DFT results

With HSE06 hybrid DFT, we obtain for HfAuIn (F-43m) a calculated largest spacing between adjacent energy levels near the Fermi level of 0.654 eV and a calculated HOMO-LUMO gap of 0.654 eV.